Computed values

Formula	Symmetry	System	Functional	Centre-to-centre vertical distance between the film's highest and lowest atoms other than hydrogen [Å]	Minimum interatomic distance excluding H atoms [Å]
SnSi$_{2}$Ge$_{3}$(11$\bar{2}$0) surface	P3m1, #156	slab thickness 8.1 Å, H-passivated	PBEsol	6.341	2.388
C	Fd-3m	(110) surface, 13.8 Å film, hydrogen-capped	r2SCAN	12.55	1.522
SiGe(100) surface	Iba2, #45	slab thickness 10.2 Å, H-passivated	PBEsol	7.956	2.367
Si(110) surface	-	slab thickness 9.6 Å, H-passivated	PBEsol	7.652	2.343
Ge(001) surface	-	slab thickness 4.3 Å, H-passivated	PBE	2.777	2.465
SnGe(110) surface	F$\bar{4}$3m, #216	slab thickness 11.0 Å, H-passivated	PBE	8.673	2.657
GeSi3	R3m	(11-20) surface, 3.9 Å film, hydrogen-capped	PBE	1.955	2.352
SnSi$_{3}$(11$\bar{2}$0) surface	R3m, #160	slab thickness 12.2 Å, H-passivated	PBE	10.53	2.364
wurtzite SnC(10$\bar{1}$0) surface	-	slab thickness 9.2 Å, H-passivated	PBEsol	7.157	2.157
zinc-blende SiSn(110) surface	-	slab thickness 6.4 Å, H-passivated	PBE	4.224	2.604
Si$_{2}$GeSn(11$\bar{2}$0) surface	R3m, #160	slab thickness 8.2 Å, H-passivated	PBEsol	6.321	2.395
3C-SiC	F-43m	(110) surface, 9.3 Å film, hydrogen-capped	PBE	7.711	1.875